Simulation summary

* a-InZnO (In:Zn = 1:5), Zn atom (bonded to 5 O; to 4 O without the defect; 2.28 Å from the defect) at interstitial H (charge -1; as a hydroxyl; nearest metals Zn at 2.3 Å, Zn at 2.5 Å, Zn at 2.5 Å, Zn at 2.5 Å and In at 2.8 Å): HSE06 on r²SCAN geometries (remark: such values missed their lab check; a learned potential made the glass; it may ionize in a larger cell; metals trap two of the electrons, and in HSE06 such forms are almost never as stable as charge +1; includes a lasting rearrangement of the glass) C_Q(⁶⁷Zn) -19.1 MHz
* Nb₄N₃ (I4/mmm, no. 139), La impurity, chemical-potential range limited by precipitation of the pure elements or by vacancies forming spontaneously, without other compounds as competing phases: PBEsol on r²SCAN geometries (remark: the same calculation in r2SCAN missed its lab check) equilibrium Ea for Nb-vacancy-assisted diffusion from the ground-state site, Nb-rich 5.38 eV, Q (V_Nb mechanism, equilibrium, N-rich, from the most stable site) 3.34 eV